First-principles data

O2Si in #180 | LDA (remark: doubtful) | directionally averaged hole effective mass (harmonic mean): 2.843 m_0